Simulation summary

SiGe (F-43m) with V on 6.25% of the Si sites (1.5×10²¹ cm⁻³), ordered alloy, periodic array of neutral dopants, at the undoped r2SCAN lattice by DFT (r2SCAN) (remark: the same calculation in HSE06 missed its lab check) => relative spin-orbit correction to the hole conductivity mass (host bands held rigid, equal hole density) 5 %
bismuth-doped Si₃Ge (P-4m2) containing 1.9×10²⁰ cm⁻³ of substitutional Bi_Si (0.521% of that sublattice), ordered alloy, charge-neutral dopants repeated periodically, Si_2Ge_2-coordinated site, cell at the pristine-host r2SCAN lattice, site symmetry mm2 (C2v) by DFT (r2SCAN) (remark: the same calculation in HSE06 missed its lab check; another form is close in energy, and other methods may prefer it) => [m_opt(SOC) − m_opt(no SOC)]/m_opt(no SOC) for the rigid-band pristine host with the same number of electrons 0.0 %
GaSb (F-43m) with Si on 3.12% of the Ga sites (5.5×10²⁰ cm⁻³), periodic array of neutral dopants, at the undoped r2SCAN+rVV10 lattice by DFT (r2SCAN) (remark: the same calculation in HSE06 missed its lab check) => [m_opt(SOC) − m_opt(no SOC)]/m_opt(no SOC) for the rigid-band pristine host with the same number of electrons 1 %
cadmium-doped InAlP₂ (P-4m2) containing 3.4×10²⁰ cm⁻³ of substitutional Cd_In (3.12% of that sublattice), atomically ordered alloy, neutral dopants on a regular lattice, r2SCAN cell of the dopant-free crystal by DFT (r2SCAN) (remark: the same calculation in HSE06 missed its lab check) => relative spin-orbit correction to the hole conductivity mass (host bands held rigid, equal hole density) 3 %
Cd-doped GaP (F-43m, 3.9×10²⁰ cm⁻³, 1.56% of Ga sites substituted), neutral dopants on a regular lattice, r2SCAN cell of the dopant-free crystal by DFT (r2SCAN) (remark: the same calculation in HSE06 missed its lab check) => relative spin-orbit correction to the hole conductivity mass (host bands held rigid, equal hole density) 7 %
substitutionally doped 2H-WSe₂ (P63/mmc, Br on Se, site fraction 6.25%, N_Br = 2.0×10²¹ cm⁻³), bulk layered phase, periodic dopants (q = 0), cell fixed to the undoped r2SCAN+rVV10 lattice by r2SCAN on r2SCAN+rVV10 geometries (remark: the same calculation in HSE06 missed its lab check) => [m_opt(SOC) − m_opt(no SOC)]/m_opt(no SOC) for the rigid-band pristine host with the same number of electrons 14 %
InAs (F-43m) with Ca on 3.12% of the In sites (5.6×10²⁰ cm⁻³), periodic array of neutral dopants, at the undoped r2SCAN+rVV10 lattice by DFT (r2SCAN) (remark: the same calculation in HSE06 missed its lab check) => relative spin-orbit correction to the hole conductivity mass (host bands held rigid, equal hole density) 24 %
In₂O₃:I (Ia-3, [I] = 9.5×10²⁰ cm⁻³, 2.08% of O sites), neutral dopants on a regular lattice, r2SCAN cell of the dopant-free crystal by DFT (r2SCAN) (remark: the same calculation in HSE06 missed its lab check) => [m_opt(SOC) − m_opt(no SOC)]/m_opt(no SOC) for the rigid-band pristine host with the same number of electrons 0.0 %
2H-MoTe₂ (P63/mmc) with a substitutional I_Te density of 5.4×10²⁰ cm⁻³ (2.08% of the Te sublattice), bulk layered phase, periodic dopants (q = 0), cell fixed to the undoped r2SCAN+rVV10 lattice by r2SCAN on r2SCAN+rVV10 geometries (remark: the same calculation in HSE06 missed its lab check) => [m_opt(SOC) − m_opt(no SOC)]/m_opt(no SOC) for the rigid-band pristine host with the same number of electrons 2 %
2H-MoSe₂ (P63/mmc) with a substitutional Cl_Se density of 6.7×10²⁰ cm⁻³ (2.08% of the Se sublattice), bulk van der Waals crystal, ordered neutral dopants, lattice fixed at undoped-host r2SCAN+rVV10 values, 3m site by r2SCAN on r2SCAN+rVV10 geometries (remark: the same calculation in HSE06 missed its lab check; another form is close in energy, and other methods may prefer it) => [m_opt(SOC) − m_opt(no SOC)]/m_opt(no SOC) for the rigid-band pristine host with the same number of electrons 0.0 %
InAlP₂ in space group P-4m2 doped to 1.4×10²¹ cm⁻³ with Si on the P sublattice (6.25% of sites), atomically ordered alloy, neutral dopants on a regular lattice, r2SCAN cell of the dopant-free crystal by DFT (r2SCAN) (remark: the same calculation in HSE06 missed its lab check) => relative spin-orbit correction to the hole conductivity mass (host bands held rigid, equal hole density) 4 %
MgZnO₂ (Pmc21) with 12.5% of the Mg sites occupied by Ga (2.6×10²¹ cm⁻³), atomically ordered alloy, neutral dopants on a regular lattice, r2SCAN cell of the dopant-free crystal by DFT (r2SCAN) (remark: the same calculation in HSE06 missed its lab check) => [m_opt(SOC) − m_opt(no SOC)]/m_opt(no SOC) for the rigid-band pristine host with the same number of electrons 0.0 %
Se-doped GaP (F-43m, 3.9×10²⁰ cm⁻³, 1.56% of P sites substituted), neutral dopants on a regular lattice, r2SCAN cell of the dopant-free crystal by DFT (r2SCAN) (remark: the same calculation in HSE06 missed its lab check) => [m_opt(SOC) − m_opt(no SOC)]/m_opt(no SOC) for the rigid-band pristine host with the same number of electrons 0.0 %